We ran LAK ΔSCF on r²SCAN geometries on an O atom (of a hydroxyl; neighbours In at 2.13 Å (which has 5 O), In at 2.13 Å (6 O), In at 2.53 Å (3 O); H at 1.005 Å; 1.0 Å from the defect) at interstitial H (charge -1; as a hydroxyl; nearest metals In at 2.6 Å, In at 2.6 Å, Ga at 2.6 Å, In at 3.0 Å and In at 3.1 Å) in amorphous 2:1:1 indium-gallium-zinc oxide (remark: a learned potential made the glass; it may ionize in a larger cell; metals trap two of the electrons, and in HSE06 such forms are almost never as stable as charge +1; includes a lasting rearrangement of the glass; without the cell's charged background, about 0.2 eV higher per unit of positive charge) and found that its O 1s core-level binding energy shift relative to the O average in the defect-free film is 1.26 eV. We ran harmonic transition-state theory on rev-vdW-DF2 on MoF6(ads) → MoF5(ads) + F(ads) on Mo(110) at a NH precoverage of 5.3 nm⁻² (surface cell area 1.12 nm²) (remark: this method missed its lab check on clean surfaces' barriers; the layer rearranges into a higher form than its reference, and a lower one may exist; DFT didn't follow the whole path; the saddle is mainly another motion than the bond's breaking; may be too fast, as any rise to the separated fragments isn't counted) and found that its log10 of the forward rate constant in s⁻¹ at 200 °C is 11.8, its log10 of the forward rate constant in s⁻¹ at 300 °C is 11.9 and its log10 of the forward rate constant in s⁻¹ at 400 °C is 11.9.